Computed values

SiIN(C(CH₃)(NCH₃))(CH₃) at the Co/Si-terminated CoSi(100) surface
functional: rev-vdW-DF2
remark: an adsorbate has partly split; close to its periodic image, so may depend on the cell's size
closest N(ads)–Co(surf) contact: 2.02 Å
closest Si(ads)–Co(surf) contact: 2.20 Å
nearest-neighbor distance from adsorbate Si to surface Si: 2.49 Å
closest I(ads)–Co(surf) contact: 2.64 Å
closest I(ads)–Si(surf) contact: 3.03 Å
longest C-N bond length in the adsorbate: 1.47 Å

Co(CH3NC(CH3)NCH2) adsorbed on Al/Co-terminated CoAl(110)
functional: rev-vdW-DF2
remark: the program warned about an electronic state
closest N(ads)–Co(surf) contact: 2.08 Å
adsorbate C–H bond length: 1.22 Å
longest C-N bond length in the adsorbate: 1.47 Å
C-C bond length of the adsorbed species: 1.50 Å
adsorbate Co–N bond length: 1.91 Å

Co(0001) with adsorbed N₂ and no other surface species or termination layer, associative (non-dissociative) adsorption at 1.19 nm⁻²
functional: RPBE
shortest bond length between an N atom of the adsorbate and an Co atom of the surface: 1.84 Å

N₂ adsorbed on the clean Si-Co-Si-terminated CoSi₂(111) surface, associative (non-dissociative) adsorption at 0.91 nm⁻²
functional: r²SCAN+rVV10
shortest bond length between an N atom of the adsorbate and an Co atom of the surface: 1.81 Å
largest Δd(N-N) on adsorption: 0.021 Å